## Ni2HgSi [P4/mmm, #123]
PET-OMat-S (machine-learned potential) results
arithmetic mean of the Voigt and Reuss shear moduli: 39.12 GPa
Hill-averaged Young's modulus: 106.8 GPa
elastic stiffness coefficient c11: 209.8 GPa
elastic stiffness coefficient c12: 124.4 GPa
elastic stiffness coefficient c13: 97.80 GPa
elastic stiffness coefficient c33: 155.6 GPa